{"compound": "SiC", "space_group": "No. 186", "system": "substitutional Be on the Si site at the Si-core 30° Shockley partial in the basal plane, 4H polytype, Burgers vector 1/3⟨1-100⟩, line along ⟨11-20⟩, glide plane (0001), core structure: glide set, with its core atoms paired along the line, one defect per 12.3 Å of line", "method": "HSE06 on r²SCAN geometries", "remark": "the same calculation in r2SCAN missed its lab check in Si", "defect–dislocation interaction energy at EF = Eg/2 above the VBM, attraction counted as positive, charge 0 at the core and -2 in bulk [eV]": 2.16, "binding energy to the dislocation in charge state 0 (positive = attractive) [eV]": 3.93, "binding energy to the dislocation in charge state -1 (positive = attractive) [eV]": 1.81, "binding energy to the dislocation in charge state -2 (positive = attractive) [eV]": 0.31}